First-principles data

crystal, symmetry, method, result
CsLaTe2, C2/m, r²SCAN+rVV10, Wulff-shape surface energy Σγ_hkl A_hkl/ΣA_hkl 0.32 J/m^2; area fraction of the dominant facet family in the Wulff shape 43 %; flatness of the crystal's equilibrium form 1.21; equilibrium crystal shape (ECS) elongation 1.39; equilibrium morphology sphericity 0.81; formation energy of a 5-nanometer particle -1.587 eV/atom
S4 Sb3 Ta2, P2₁/m, r²SCAN+D4, V/N 23 Å^3/atom
Al1 As1 O4, Cmmm, r²SCAN+rVV10, net spin moment 0.0 μ_B/atom
Cs6 O1 Te1, R-3m, r²SCAN+rVV10, V/N 55 Å^3/atom